Computed values

With PBEsol, we obtain for AlGaN2 (space group P4/mmm) a static dielectric constant of 30.5.

Calculations on the (110) facet of CsCl-type ruthenium monoaluminide (slab thickness = 16.8 Å) with PBEsol yield a work function of 4.82 eV.

Calculations on the (110) facet of LiF (lithium fluoride) (space group Fm-3m) (slab thickness = 10.1 Å) with PBE+D3(BJ) (remark: doubtful: it includes the strain energy of another functional's geometry) yield a surface energy of 1.13 J/m2. Experiment gives LiF (Fm-3m) a surface energy of 0.34 J/m² (single crystal, solid-vapour).

With PBE, we obtain for Zn3CdO4 (space group P-43m) a bulk modulus of 118 GPa.

With PBEsol, we obtain for the (010) facet of TaMo (space group Cmmm) (slab thickness = 11.5 Å) a work function of 4.75 eV.

Calculations on a scandium dopant on a zirconium site in ZrAg (space group R-3m) (substituted fraction x = 1/16) with r2SCAN yield a substitution energy of -0.10 eV.

With HSE06@PBE, we obtain for a two-dimensional structure of Sn2S3Se (space group Pmc2_1) (2-layer) (remark: doubtful) an ionization potential of 6.61 eV.

Calculations on Mg2Cd2ZnS3Se2 (space group P1) with PBEsol yield an electron effective mass of 0.16 m_e.

Calculations on a neutral nitrogen monovacancy (site 1 of 3) in Zr6CN3 (space group R3) (calculated in a cell of 30 atoms) with PBE yield a mean outward shift of the defect site's first shell of neighbours of 0.062 Å and a largest shift of a host atom of 0.067 Å.

With PBE+D3(BJ), we obtain for a two-dimensional structure of Mo2Se3Te (space group Cm) (2-layer) (remark: doubtful) an electron affinity of 3.62 eV.

Calculations on a neutral tungsten monovacancy (site 1 of 3) in W3MoS4Se4 (space group Pmm2) (calculated in a cell of 24 atoms) with PBE+D3(BJ) (remark: doubtful: the moment doesn't fit the electron count, so bands are partly filled on this k-mesh) yield a net spin moment of the cell of 0.720 μB and a largest spin moment on one atom of 0.118 μB.

With vdW-DF2, we obtain for a neutral Y vacancy in rock-salt YSb (space group Fm-3m) (32-atom cell, Y-rich) (remark: doubtful: it includes the strain energy of another functional's geometry) a formation energy of 3.53 eV.

With LDA, we obtain for a neutral Li-on-Ga antisite in LiMg2Ga (space group Fm-3m) (32-atom cell) a mean outward shift of the defect site's first shell of neighbours of -0.024 Å and a largest shift of a host atom of 0.024 Å.

Calculations on NiAl3 (nickel trialuminide) (space group C2/m) with WC yield a density of states within about 0.4 eV of the Fermi level of 0.354 states/eV per atom.

With LDA, we obtain for a (0001) film of Sb (about 7 Å thick) (remark: doubtful) a density of states within about 0.2 eV of the Fermi level of 0.090 states/eV per atom.

Calculations on a (10-10) slab of SnCu (t ≈ 11 Å, outermost Sn atoms replaced with Al) with LDA yield a work function of 4.40 eV.